Formula & Symmetry & System & Functional & Result \\
\hline
monoclinic Ni$_2$GeSi & #11 & ε$_{biax}$ = +1.6% in the (100) plane, all other strains zero & RPBE & density of electronic states g(E) within roughly 0.2 eV on either side of the Fermi level 0.357 states/eV per atom; mean in-plane normal stress in the tension-positive convention 4.243 GPa \\
cubic MgAg$_2$Al & #225 & - & DFT-PBEsol & density of electronic states g(E) within roughly 0.2 eV on either side of the Fermi level 0.216 states/eV per atom; average v$_F$ 12.94 10⁵ m/s \\
Li2C3 & C2/m & - & DFT (LDA) & density of electronic states g(E) within roughly 0.2 eV on either side of the Fermi level 0.156 states/eV per atom \\
hexagonal ZnTiSn & #194 & - & DFT-PBE & density of electronic states g(E) within roughly 0.2 eV on either side of the Fermi level 0.795 states/eV per atom; spin polarisation near the Fermi level 32.36 %; highest spin moment of any atom 0.545 μ_B \\
rhombohedral SnTiC$_2$ & #166 & at 1.5 gigapascals & DFT-PBE & density of electronic states g(E) within roughly 0.2 eV on either side of the Fermi level 0.227 states/eV per atom; average v$_F$ 5.173 10⁵ m/s \\
Sc2AlBi3 & P-6m2 & - & rSCAN & density of electronic states g(E) within roughly 0.2 eV on either side of the Fermi level 0.295 states/eV per atom \\
rhombohedral TaSi$_4$C$_5$ & #160 & - & GFN1-xTB (tight binding) & density of electronic states g(E) within roughly 0.2 eV on either side of the Fermi level 0.321 states/eV per atom \\
L10 NiZn & P4/mmm & - & DFT-PBEsol & density of electronic states g(E) within roughly 0.2 eV on either side of the Fermi level 0.313 states/eV per atom; average v$_F$ 7.025 10⁵ m/s \\